Compound  Space group  System  Functional  Remark  Transition level above valence band (+2/+1) [eV]  Transition level below conduction band (+2/+1) [eV]  Transition level above valence band (+1/0) [eV]  Transition level below conduction band (+1/0) [eV]
3C-SiC  F-43m  Re on Si's site  HSE06  spin-orbit coupling matters here, and is left out; less sure for a partly filled d or f shell  0.32  1.91  2.07  0.16